First-principles data

We ran RPBE on rescaled r2SCAN geometries on a free-standing 0.8 nm thick (10-10) film of Pt2Al3 in P-3m1 (7 atomic layers, both faces Al-terminated, 300 K, current along [0001]) (remark: not checked against measurements) and found that its ballistic-limit G/W is 2.36 G₀/nm, its ballistic conductance normalised to cross-sectional area is 0.225 ×10¹⁵ S/m², its bulk-normalized ballistic conductance per area is 0.698 and its conductivity normalised by its bulk value at the same constant τ is 0.571.